Simulation summary

BaTm2Se4 [Pnma, No. 62]
functional: r²SCAN+rVV10
nearest neighbours (Tm–Se): 2.77 Å
nearest neighbours (Ba–Se): 3.28 Å

Cs4Ca3PuCl12 [Im-3m, No. 229]
functional: r²SCAN+U
nearest neighbours (Ca–Cl): 2.67 Å
nearest neighbours (Pu–Cl): 2.81 Å
nearest neighbours (Cs–Cl): 3.87 Å

SmNi2As2 [P4/nmm]
functional: DFT-r2SCAN
electrons per atom (filled shells, Sm 5d): 2.3
electrons per atom (filled shells, Ni 3d): 8.9
band centre from the Fermi level (filled shells, Ni 3d): -2.22 eV
electrons per atom (filled shells, As 4s): 1.6
band centre from the Fermi level (filled shells, As 4s): -12.00 eV
electrons per atom (filled shells, As 4p): 3.7

MgZrNi2 [P4/mmm]
functional: DFT-r2SCAN
resistivity times mean free path along worst axis: 9.67 ×10⁻¹⁶ Ω m²